Computed values

| compound | space group | theory | result |
|---|---|---|---|
| K2CaSi4O10 | P-1 | r2SCAN shifted to the HSE06 gap | onset of direct absorption at 1 per μm 6.64 eV; calculated onset above band gap 0.45 eV; onset of direct absorption at 10 per μm 8.21 eV; direct absorption at 589 nm 0.00 per μm; efficiency of an ideal solar cell 0.5 μm thick by direct absorption 0.0 % |
| ZrAs | R3m | r2SCAN meta-GGA | states at the Fermi level 0.24 per eV per atom |
| La2Au4Zn5 | Fmmm | r2SCAN meta-GGA | reflectance (450 nm) 51 %; reflectance (550 nm) 55 %; reflectance (633 nm) 56 %; reflectance (650 nm) 56 % |
| CrNi6Rh | Fmmm | r2SCAN meta-GGA | formation energy 0.03 eV/atom |
| Ca3HfNb3N8 | R-3m | r2SCAN meta-GGA | states at the Fermi level 0.16 per eV per atom |
| TlInSiS4 | Pnma | r2SCAN+rVV10 | electrons per atom (filled shells, Tl 6s) 1.9; band centre from the valence band top (filled shells, Tl 6s) -3.85 eV; electrons per atom (filled shells, Tl 6p) 0.7; electrons per atom (filled shells, In 5s) 0.9; band centre from the valence band top (filled shells, In 5s) -6.00 eV; electrons per atom (filled shells, In 5p) 1.6 |
| Sr2Rh4Sb3As | P-4m2 | r2SCAN meta-GGA | states at the Fermi level 0.49 per eV per atom |
| Sr3CuZn2 | Pnma | r2SCAN meta-GGA | mean Bader charge (Sr) 1.21 e; mean Bader charge (Cu) -1.02 e; mean Bader charge (Zn) -1.31 e |
| Ca2Cu5Ga5 | Pmmm | r2SCAN meta-GGA | electrons per atom (filled shells, Cu 3d) 9.7; band centre from the Fermi level (filled shells, Cu 3d) -3.43 eV; electrons per atom (filled shells, Ga 4s) 1.3; band centre from the Fermi level (filled shells, Ga 4s) -6.82 eV; electrons per atom (filled shells, Ga 4p) 2.7; band centre from the Fermi level (filled shells, Ga 4p) -3.47 eV |
| Gd2MnCrO6 | P21/c | r2SCAN+U | field gradient Vzz (Gd) -14.3 ×10²¹ V/m²; field gradient's asymmetry (Gd) 0.38; quadrupole coupling size (Gd) 440 MHz; highest NQR line (Gd) 225 MHz; field gradient Vzz (Cr) -3.38 ×10²¹ V/m²; field gradient's asymmetry (Cr) 0.27 |
| Zr4RuZn3 | P4/mmm | r2SCAN meta-GGA | mean interband ε2 from 800 to 2500 nm 35 |
| ScMo | Imma | r2SCAN meta-GGA | plasma frequency 4.04 eV; rms Fermi velocity 3.44 ×10⁵ m/s; resistivity times mean free path 11.4 ×10⁻¹⁶ Ω m²; lowest plasma frequency 2.72 eV; highest plasma frequency 4.81 eV; resistivity times mean free path along best axis 8.31 ×10⁻¹⁶ Ω m² |
| Zr2NbZn | P4/mmm | r2SCAN meta-GGA | resistivity times mean free path along worst axis 13.3 ×10⁻¹⁶ Ω m² |
| Nb6Cu7 | R-3m | r2SCAN meta-GGA | states at the Fermi level 0.73 per eV per atom |
| LaRh4Bi | F-43m | r2SCAN meta-GGA | mean Bader basin volume (La) 18.9 Å³; mean Bader basin volume (Rh) 17.3 Å³; mean Bader basin volume (Bi) 21.8 Å³ |
| CsMo(AsO4)2 | P-1 | r2SCAN+U | magnetisation 0.056 T |
| Ag2GaAlO4 | P-3m1 | GW (G₀W₀@r2SCAN) | calculated band gap 2.49 eV |
| HfRh2Pt | P4/mmm | r2SCAN meta-GGA | calculated band gap with spin-orbit coupling 0.00 eV |
| Ti4PTe5 | C2/m | r2SCAN meta-GGA | bulk modulus 54 GPa |
| Ba2GeSe4 | Ama2 | r2SCAN + spin-orbit coupling | valence spin splitting 0.00 meV; valence spin splitting coefficient α 0.12 eV Å; conduction spin splitting 0.00 meV |
| K3Bi3US8 | R-3m | HSE06 hybrid DFT | calculated band gap 2.25 eV |
| Hf3Ru3Ge2Si | P-62m | HSE06 hybrid DFT | calculated band gap 0.00 eV |
| Sr4Bi2S | I4/mmm | r2SCAN+rVV10 | formation energy -1.43 eV/atom |
| Ba3Sb2(PO4)4 | C2/c | r2SCAN shifted to the HSE06 gap | refractive index at 589 nm (nearly perpendicular to the bc plane) 1.76; refractive index at 589 nm (at 7° from c) 1.80; refractive index at 589 nm (along b) 1.81 |
| LuTa7O19 | P-6c2 | r2SCAN meta-GGA | electrons per atom (filled shells, O 2p) 4.9; band centre from the valence band top (filled shells, O 2p) -2.39 eV |
| NiGe4 | I4/mmm | r2SCAN meta-GGA | reflectance (450 nm) 62 %; reflectance (550 nm) 69 %; reflectance (633 nm) 66 %; reflectance (650 nm) 66 % |
| NiMn3Cr2(PO4)6 | P1 | r2SCAN+U | electron mass (at 13° from [01−1]) 7.5 m_e; electron mass (at 26° from [1−1−1]) 15 m_e; electron mass (at 4° from [110]) 22 m_e |
| Y3Ru2Ga3 | Cmcm | r2SCAN meta-GGA | formation energy -0.65 eV/atom |
| C20H28CoNa2O26 | P-1 | r2SCAN+U+rVV10 | electron density of states mass 6.8 m_e; effective density of conduction states at 300 K 4.4e+20 per cm³; distance to the next conduction band of its spin 0.33 eV; distance to the conduction bottom of the other spin 0.00 eV; hole density of states mass 14 m_e; effective density of valence states at 300 K 1.3e+21 per cm³ |
| Na4CdP2 | R-3m | r2SCAN+rVV10 | shear modulus 13.7 GPa; Young's modulus 35.1 GPa; Poisson ratio 0.28; density 2.44 g/cm³; hydrostatic bulk modulus 26.5 GPa; universal anisotropy index 1.9 |
| Rb2K3CuAs2 | P63/mmc | HSE06 hybrid DFT | calculated least direct gap 1.00 eV; calculated band gap with spin-orbit coupling 0.81 eV |
| Ca3Pd2In3Ge | P-62m | r2SCAN meta-GGA | field gradient Vzz (Ca) 1.09 ×10²¹ V/m²; field gradient's asymmetry (Ca) 0.98; quadrupole coupling size (Ca) 1.08 MHz; highest NQR line (Ca) 0.208 MHz; field gradient Vzz (Pd) 11.9 ×10²¹ V/m²; field gradient's asymmetry (Pd) 0.00 |